Calculated properties

- m-HfO₂, Mg dopant on a Hf site paired with a W dopant on a Hf site, charge -2, spin 1, about C1 symmetry, nucleus: Hf with 7 O at 2.04 to 2.24 Å, 3.42 Å from the atom with the most spin: HSE06 (remark: hardly checked against measurements for such a metal; the isotropic part lacks core polarization) smallest-magnitude principal value of the ¹⁷⁷Hf hyperfine tensor 4.90 MHz, intermediate-magnitude principal value of the ¹⁷⁷Hf hyperfine tensor 5.20 MHz, hafnium-177 hyperfine interaction tensor eigenvalue farthest from zero 5.57 MHz